First-principles data

| formula | symmetry | system | functional | remark | result | measured |
|---|---|---|---|---|---|---|
| Co3NiSi4 | #4 | - | r2SCAN | - | mean density of states in a window of roughly ±0.4 eV centred on EF 0.351 states/eV per atom | - |
| GaAlS3 (010) surface | #8 | slab thickness = 3.6 Å | PBEsol | - | E_vac − E_VBM 5.6 eV | - |
| WMoN2 | R3 | - | PET-OMat-S (machine-learned potential) | - | volume 10 Å3/atom | - |
| Ta2N (10-10) surface | #164 | slab thickness = 13.4 Å | LDA | doubtful: it includes the strain energy of another functional's geometry | surface formation energy 3.5 J/m2 | - |
| GaAlN2 | P3m1 | (11-20) surface, 6.3 Å film | PBE | - | E_vac − E_VBM 5.8 eV | - |
| CaF2-type FeSi2 (111) surface | - | slab thickness = 9.3 Å | MACE-MPA-0 (machine-learned potential) | - | surface formation energy 1.2 J/m2 | - |
| HfTaC2 | #166 | - | PBE | - | mean density of states in a window of roughly ±0.2 eV centred on EF 0.281 states/eV per atom; average electron speed at the Fermi level 7.429 10⁵ m/s | - |
| BaSrO2 (110) surface | #123 | slab thickness = 10.9 Å | PBE+rVV10L | - | E_vac − E_VBM 3.1 eV | - |
| KLaZrTiO6 | I-4 | - | MS2 | - | volume 13 Å3/atom | - |
| MoB (110) surface | #141 | slab thickness = 5.5 Å | PBE | - | mean density of states in a window of roughly ±0.4 eV centred on EF 0.566 states/eV per atom | - |
| Pd3PtSe4S4 | #2 | - | LDA | doubtful: it relaxed to a cell whose proportions differ from the given one's by over 8% | volume 19 Å3/atom | - |
| MgZn3O4 | #156 | V_Zn× (site 1 of 3), 32 atoms/cell | r2SCAN | - | mean outward displacement of first-shell atoms from the defect site 0.175 Å; largest host-atom relaxation distance 0.180 Å | - |
| BiSb (11-20) surface | #160 | slab thickness = 11.1 Å | PBEsol+D3 | doubtful: it includes the strain energy of another functional's geometry | surface formation energy 0.7 J/m2 | - |
| Sr | - | (10-10) film, about 11 Å thick, with Mg for the outermost Sr | WC | - | vacuum work function 1.9 eV | - |
| hexagonal ZnS (11-20) surface | - | slab thickness = 3.8 Å | HSE06@PBE | - | theoretical Eg (direct) 4.234 eV | bulk ZnS (2H, P63mc): band gap 3.91 eV (2 K, gap at Gamma) |
| cementite-type Pd3P | - | - | PBE | - | mean density of states in a window of roughly ±0.4 eV centred on EF 0.388 states/eV per atom | - |
| CsCd4P3 (11-20) surface | #166 | slab thickness = 10.9 Å | PBE+D3(BJ) | - | E_vac − E_VBM 3.7 eV | - |
| SnGe3 | #31 | - | PBE | - | volume 27 Å3/atom | - |
| TaSnTe4 | #10 | nanosheet, 1 layer thick | PBE+D3(BJ) | doubtful | mean density of states in a window of roughly ±0.2 eV centred on EF 0.289 states/eV per atom | - |
| Sb4Se3Te3 | #2 | Se_Te× (6-fold site), 30 atoms/cell | PBE+D3(BJ) | - | mean outward displacement of first-shell atoms from the defect site -0.086 Å; largest host-atom relaxation distance 0.127 Å | - |
| Ga4AlPAs4 | #1 | V_As× (site 1 of 4), 30 atoms/cell | PBE | doubtful: the moment doesn't fit the electron count, so bands are partly filled on this k-mesh | net spin magnetic moment per cell 0.778 μB; largest local magnetic moment (spin contribution) 0.050 μB | - |
| InAlPAs | #160 | - | HSE06@PBE | - | theoretical band gap 1.3 eV | - |
| AlAs | - | (110) surface slab, thickness ≈ 12 Å, P substituted for the outermost As | PBE | - | E_vac − E_VBM 5.4 eV | - |
| Sc2SeTe2 | #166 | nanosheet, layer count 3 | PBE+D3(BJ) | - | mean density of states in a window of roughly ±0.2 eV centred on EF 0.108 states/eV per atom | - |